Computed values

FeTi2Si2 (C2/m), -2% biaxial strain in the (001) plane; r²SCAN; density of states within about 0.2 eV of the Fermi level: 0.478 states/eV per atom; energy relative to the unstrained cell: 13.98 meV/atom; mean in-plane stress, positive in tension: -8.073 GPa
TiFe4In (F-43m), +1.6% biaxial strain in the (111) plane; DFT-LDA (remark: doubtful); density of states within about 0.2 eV of the Fermi level: 0.775 states/eV per atom; spin polarisation near the Fermi level: -6.23 %; largest spin moment on one atom: 1.613 μB; magnetocrystalline anisotropy (positive for an easy axis): -0.001 meV/atom; magnetocrystalline anisotropy per volume (positive for an easy axis): -0.010 MJ/m³; orbital moment of the most magnetic element: 0.044 μB
Ag₂InSbSe₄ (I-4m2), biaxial ε∥ = +1%, (001) plane; MS-B86bl; density of states within about 0.2 eV of the Fermi level: 0.257 states/eV per atom
WRu₃CoSi₅ (P4mm); mBEEF; density of states within about 0.2 eV of the Fermi level: 0.461 states/eV per atom
HfPdAg (I4mm), +1% [110] uniaxial strain, lateral dimensions fixed; r2SCAN+rVV10; density of states within about 0.2 eV of the Fermi level: 0.341 states/eV per atom; mean Fermi velocity: 5.691 10⁵ m/s
Ta₇Fe (I4/mmm); HSE12; density of states within about 0.2 eV of the Fermi level: 0.589 states/eV per atom
purple plague (AuAl2) (Fm-3m), +2% uniaxial strain along [110], other dimensions held; DFT-LDA; density of states within about 0.2 eV of the Fermi level: 0.296 states/eV per atom; mean Fermi velocity: 11.22 10⁵ m/s
Mo₂CrTaN₄ (P-3m1); r2SCAN+rVV10; density of states within about 0.2 eV of the Fermi level: 0.442 states/eV per atom